DFT results

Formula, Symmetry, Method, Bulk modulus [GPa]
Al3B2As5, Imm2, PET-OMat-S+D3(BJ) (machine-learned potential), 90
Al2CTe, I-42d, MACE-MPA-0 (machine-learned potential), 83
LaZr3N4, Pm-3m, r2SCAN, 216
GaAlAsSb, Pmm2, PBEsol, 60
TaMo2Pt, Ama2, PET-MAD-S 1.6 (machine-learned potential), 207
BaMgIn2Ge, Imm2, PET-OMat-S (machine-learned potential), 35
Zn4SeSPo2, I-4, PBEsol, 55
SnPb3Te4, Pm-3m, SG4, 47
RhPd2Sn, P4/mmm, HSE06, 185
Ta3NbCo4Si4, P-43m, SevenNet-0 (machine-learned potential), 210
CdSnTeO6, P312, PBEsol, 118
Ta4Ge3P, C2, PBEsol, 181
Ni2Cu2Ge, P-3m1, PBEsol, 156
BaInN, P4/nmm, WC, 54
AgSb3S6, C2/m, PBEsol, 45
Mg3NSb, Pm-3m, PET-OMAD-S (machine-learned potential), 84
half-Heusler ZrPtPb, -, PBEsol, 136
Nb4TaC2N3, P-6m2, MACE-MPA-0 (machine-learned potential), 342
K6O2S, P-31m, PBEsol, 18
Os2S5, C2/m, PBEsol, 51
SnSi2Ge3N8, Pm, HSE06, 204
GeSnS4, I-4, PET-MAD-S 1.6 (machine-learned potential), 13
MgCd2STe2, I-4m2, PET-OMAD-S (machine-learned potential), 43
Y2C3N6, C2/m, HISS, 113
K2YO6I, Fm-3m, LDA, 131
MgGaAlSe2Te2, C2, PBEsol, 33
Li4BaSr3P4, C2/m, PBEsol, 46
InAl4N5, R3m, PBEsol, 183
GaAlBN3, Imm2, PBEsol, 237
CsMgBiBr6, P312, SevenNet-0 (machine-learned potential), 11
Ti5Mo3, Pmm2, PET-OMat-S (machine-learned potential), 135
V2WIn, P4/mmm, HISS, 163